Sn3SeTe2 in P-3m1 (at 2 GPa) was studied in PET-OMAD-S (machine-learned potential), where its volume per atom equals 28 A^3/atom.